According to r2SCAN+rVV10, thortveitite-type magnesium diarsenate has a formation energy from the elements of -2.09 eV/atom.
At the r2SCAN+rVV10 level, Ba2NH [R-3m] shows a formation energy from the elements of -0.72 eV/atom.
At the DFT (r2SCAN) level, NiPd2Be3 [P4/mmm] shows a formation energy from the elements of -0.52 eV/atom.
According to r2SCAN+rVV10, Na2WO4 (disodium tungstate) [Pbcn] has a formation energy from the elements of -2.31 eV/atom. In the lab, Na2WO4 (Fd-3m) shows a formation enthalpy of -370.2 kcal/mol (298 K).